Computed values

## MoAl12 (space group Im-3)
DFT-r2SCAN results
superconducting temperature at other mu star (0.10): 0.12 K
superconducting temperature at other mu star (0.16): 0.00 K

## La2Ni3Si2 (space group P2_1/c)
DFT-PBEsol results
superconducting temperature at other mu star (0.10): 1.3 K
superconducting temperature at other mu star (0.16): 0.36 K

## ScNi2Si2 (space group I4/mmm)
DFT-r2SCAN results
superconducting temperature at other mu star (0.10): 0.42 K
superconducting temperature at other mu star (0.16): 0.00 K

## BaSrAl2Ge2 (space group P-3m1)
DFT-r2SCAN results
superconducting temperature at other mu star (0.10): 9.2 K
superconducting temperature at other mu star (0.16): 7.0 K

## Y4PdGa12 (space group Im-3m)
DFT-r2SCAN results
superconducting temperature at other mu star (0.10): 0.00 K
superconducting temperature at other mu star (0.16): 0.00 K

## WMo (space group Cmmm)
DFT-r2SCAN results
superconducting temperature at other mu star (0.10): 0.28 K
superconducting temperature at other mu star (0.16): 0.00 K

## BaRh2Sn2 (space group I4/mmm)
PBEsol + spin-orbit coupling results
superconducting temperature at other mu star (0.10): 0.00 K
superconducting temperature at other mu star (0.16): 0.00 K

## SrAl4 (space group I4/mmm)
DFT-r2SCAN results
superconducting temperature at other mu star (0.10): 0.25 K
superconducting temperature at other mu star (0.16): 0.00 K

## Mg4RuIrGe2 (space group P-6m2)
PBEsol + spin-orbit coupling results
superconducting temperature at other mu star (0.10): 2.4 K
superconducting temperature at other mu star (0.16): 0.91 K

## LaOsGe3 (space group I4mm)
PBEsol + spin-orbit coupling results
superconducting temperature at other mu star (0.10): 0.38 K
superconducting temperature at other mu star (0.16): 0.00 K

## Ti3TaN4 (space group Pm-3m)
PBEsol + spin-orbit coupling results
superconducting temperature at other mu star (0.10): 20 K
superconducting temperature at other mu star (0.16): 14 K

## WMo3 (space group P2/m)
DFT-r2SCAN results
superconducting temperature at other mu star (0.10): 0.65 K
superconducting temperature at other mu star (0.16): 0.00 K